Computed values

rock-salt hafnium monocarbide, -3% biaxial strain in the (001) plane by DFT (PBE) → density of states N(E) averaged over approximately EF ± 0.2 eV 0.141 states/eV per atom, strain-induced change in total energy 46.04 meV/atom, average in-plane normal stress (+ tensile, − compressive) -20.48 GPa
GeSb₄Se₈Sn [R3̄m, rhombohedral] by rVV10 → ΔEf -0.3 eV per atom
Co₂CuNb [P4/mmm, tetragonal] by SevenNet-0 (machine-learned potential) (remark: doubtful: it relaxed to a cell whose proportions differ from the given one's by over 8%) → elastic stiffness c44 38.02 GPa, ν (Hill average) 0.399, longitudinal sound speed in the polycrystalline material 5.185 km/s, speed of sound (shear waves, polycrystal) 2.128 km/s, Debye temperature ΘD from the average sound velocity 309.0 K
NbSi₂Ti [Cmmm, orthorhombic] by MACE-MPA-0 (machine-learned potential) → cell volume per atom 15 Å³ per atom
Hf₃S₆Se₂Sn, isolated sheet, +1.5% biaxial strain in its plane by DFT (PBE) → work function Φ 6.4 eV
Br₃CsV [P6₃/mmc, hexagonal] by HSE06+D3(BJ) (remark: not the ground state) → calculated Eg 3.0 eV
Co2FeCd [P4/mmm] by DFT (PBEsol) → cell volume per atom 13 Å³ per atom
SSeTi, isolated sheet, on the lattice of SnSSe by SevenNet-0 (machine-learned potential) → lowest ω_opt(Γ) (< 0 if imaginary) 52.78 cm^-1
S₂Se₂TiZr [P3m1, trigonal], -4.5% biaxial strain in the (0001) plane, other dimensions held by PBE+D3(BJ) → average nearest-neighbour interatomic distance 2.494 Å, min. Zr–1NN distance 2.496 Å, distance from Zr to its farthest first-shell neighbor 2.643 Å
BeSiZr [P6₃/mmc, hexagonal], -3% biaxial strain in the (11-20) plane by PET-MAD-S 1.6 (machine-learned potential) (remark: without LO-TO splitting) → highest Γ-point phonon frequency 742 cm^-1
C₅GeSi₅Sn [P3, trigonal] by PET-OMat-S (machine-learned potential) (remark: without LO-TO splitting) → highest Γ-point phonon frequency 756 cm^-1
Mo₃NiTi₂ [Cm, monoclinic], at 1.5 GPa by DFT (LDA) → calculated Eg 0.0 eV
Cr3Si-type Mo₃Os by DFT (r2SCAN) → lowest ω_opt(Γ) (< 0 if imaginary) 88.43 cm^-1
low cristobalite (silicon dioxide), -1.5% uniaxial strain along [001] by HSE06@PBE → calculated Eg 7.3 eV; vs expt.: unstrained SiO2 (amorphous, fused silica): band gap 9.0 eV (298 K)
O₆SeW [P4/mmm, tetragonal] by PET-OMAD-S (machine-learned potential) → VRH shear modulus G 119.9 GPa, isotropic Young's modulus in the Voigt–Reuss–Hill (VRH) scheme 287.9 GPa, elastic stiffness c11 502.4 GPa, elastic stiffness c12 12.53 GPa, elastic stiffness c13 -10.79 GPa, elastic stiffness c33 457.3 GPa
AlGa₂In₂P₅ [R3m, rhombohedral] by PBE+D3(BJ) → hole effective mass (harmonic mean over directions) 0.213 m0
B₄Fe₃Ni [Pmn2₁, orthorhombic], +1.5% biaxial strain in the (100) plane by DFT (PBEsol) (remark: doubtful) → strain-induced change in total energy 4.628 meV/atom
In₃N₈Sc₂Y₃ [Pm, monoclinic], -1.5% uniaxial strain along [010] by DFT (PBE) → distance from Sc to its farthest first-shell neighbor 2.199 Å, mean transverse strain ε_trans 0.647 %
PbGe2SiO8 [Cmm2] by DFT (PBE) → hole effective mass (harmonic mean over directions) 1.489 m0
LuNi₅ [P6/mmm, hexagonal], +2.4% biaxial strain in the (11-20) plane, other dimensions held by WC → density of states N(E) averaged over approximately EF ± 0.2 eV 1.024 states/eV per atom, spin polarization near the Fermi level -34.16 %, maximum site-projected spin moment 0.370 Bohr magnetons
bismuth trichloride [P6₃/m, hexagonal] by hybrid DFT (HSE06) → calculated minimum direct band gap 4.058 eV
Ru₃Si₃Ta₂V [Amm2, orthorhombic] by optB88-vdW → density of states N(E) averaged over approximately EF ± 0.2 eV 0.758 states/eV per atom, spin polarization near the Fermi level 2.27 %, maximum site-projected spin moment 0.332 Bohr magnetons
lithium arsenide [P6₃/mmc, hexagonal] by GW (G0W0@PBE) → calculated Eg 1.3 eV
C₂Ge₂PbSi₃ [Cmm2, orthorhombic] by DFT (PBE) → cell volume per atom 17 Å³ per atom